Simulation summary

Within hybrid DFT (HSE06), Be on Ga's site next to Ca on Ga's site in wurtzite GaN [P63mc] (charge -1, spin 1/2, about C1 symmetry, nucleus: Ga with 4 N at 1.94 to 1.96 Å, 4.46 Å from the atom with the most spin) (remark: the sign means little, as η is near 1) is found to have a quadrupole coupling eQVzz/h of ⁶⁹Ga of -3.82 MHz and a field-gradient asymmetry η of 0.99.